DFT results

compound, space group, system, theory, remark, emission width at 0 K (hole capture at charge -1) [eV]
monoclinic HfO₂, "P2₁/c, no. 14", "tungsten dopant on a hafnium site complexed with hydrogen at an interstitial site, μ_tot(q = 0) = 1 μB, μ_tot(q = -1) = 2 μB", HSE06, the host also self-traps holes; such values missed their lab check, 0.52